DFT results

Calculations on S(Si)–Au(Si) in Si (silicon) (ground-state configuration in each charge state) with r2SCAN yield a defect relaxation volume in charge state -1 at EF = E_VBM of 2.0 Å³, a relaxation volume ΔV_rel of the -1 charge state, Fermi energy at the conduction band edge of 4.9 Å³, a strain derivative of the defect formation energy, dE_f/dε, for biaxial tension in the (001) plane, q = -1, EF at the VBM of -16 meV/%, a lowest slope of formation energy vs. tensile strain among defect orientations, uniaxial stress along [110], charge -1, Fermi level at the valence band maximum of -10 meV/% and a max ∂E_form/∂ε for [110] uniaxial stress, tension positive, maximum taken over orientations, charge state q = -1, εF = VBM of -4 meV/%. Calculations on V(N)–Sn(Ga) in GaN (gallium nitride) (ground-state configuration in each charge state) with DD-r2SCAN (remark: not checked against measurements) yield a relaxation volume in charge state 0 of 4.1 Å³, a formation energy sensitivity to equibiaxial tensile strain in the (001) plane for the defect with charge 0, ∂E_form/∂ε of -64 meV/%, a dE_f/dε for uniaxial stress ∥ [100] (ε > 0 in tension, q = 0, min. over orientations) of -70 meV/% and a strain derivative of the defect formation energy for uniaxial stress along [100] (tensile strain positive), charge state 0, maximum over defect orientations of 70 meV/%. Calculations on Lu(Hf)–C(O) in baddeleyite-type hafnium oxide (ground-state configuration in each charge state) with HSE06 (remark: not checked against measurements) yield a relaxation volume in charge state 0 of 7.3 Å³. With DD-r2SCAN, we obtain for interstitial Ge in zinc-blende ZnS (F-43m) (in the lowest form on its migration path) (remark: a rival form or path lies close; not checked against measurements) a relaxation volume in charge state 0 of 31.7 Å³. With r2SCAN, we obtain for the point defect B(i) in VC (vanadium carbide) (Fm-3m) (ground-state configuration, B adjacent to 4 C and 4 V) (remark: run without spin, though r2SCAN would give the crystal moments; rough, from a coarse k-mesh) a relaxation volume of 7.0 Å³. With r2SCAN, we obtain for an interstitial vanadium atom in Si2N2O (disilicon dinitride oxide) (Cmc21) (minimum-energy geometry along the jump path) (remark: a rival form or path lies close; not checked against measurements) a defect relaxation volume in charge state +2 at EF = E_VBM of -9.8 Å³ and a relaxation volume ΔV_rel of the +2 charge state, Fermi energy at the conduction band edge of 11.5 Å³. Calculations on Sc on B's site in cubic BAs (F-43m) (in its lowest form at each charge) with r2SCAN (remark: not checked against measurements) yield a relaxation volume in charge state 0 of 18.8 Å³, a formation energy sensitivity to equibiaxial tensile strain in the (001) plane for the defect with charge 0, ∂E_form/∂ε of -254 meV/%, a dE_f/dε for uniaxial stress ∥ [110] (ε > 0 in tension, q = 0, min. over orientations) of -204 meV/% and a strain derivative of the defect formation energy for uniaxial stress along [110] (tensile strain positive), charge state 0, maximum over defect orientations of -47 meV/%. Calculations on interstitial S in wurtzite ZnO (P63mc) (in the lowest form on its migration path) with HSE06 (remark: a rival form or path lies close; not checked against measurements) yield a defect relaxation volume in charge state +2 at EF = E_VBM of 29.2 Å³ and a relaxation volume ΔV_rel of the +2 charge state, Fermi energy at the conduction band edge of 34.3 Å³. Calculations on V(Nb)–Mg(Nb) in Nb (niobium) (minimum-energy geometry along the jump path) with RPBE (remark: a rival form or path lies close; the same calculation in PBEsol missed its lab check) yield a relaxation volume of -5.2 Å³. Calculations on C on Al's site next to Ge on Al's site in alpha-Al2O3 (R-3c) (in its lowest form at each charge) with DD-r2SCAN (remark: not checked against measurements) yield a relaxation volume in charge state 0 of 0.9 Å³, a formation energy sensitivity to equibiaxial tensile strain in the (001) plane for the defect with charge 0, ∂E_form/∂ε of 38 meV/% and a strain coefficient of the formation energy for uniaxial stress along [100], tension positive, charge state q = 0 of 13 meV/%. Calculations on the rearranged defect that started as N on the Pt site in Pt2Si (diplatinum silicide) (I4/mmm) with r2SCAN (remark: a host atom left its site as it relaxed) yield a relaxation volume in a 216-site supercell of -3.5 Å³, a shortest defect–Si distance of 1.74 Å, a Δr(N) from the original site center of 0.93 Å and a Bader charge of the N defect atom of -1.81 e. With r2SCAN, we obtain for the point defect F(i) in WSi2 (tungsten disilicide) (I4/mmm) (ground-state configuration, F adjacent to 1 Si and 1 W) (remark: rough, from a coarse k-mesh) a relaxation volume of 16.6 Å³.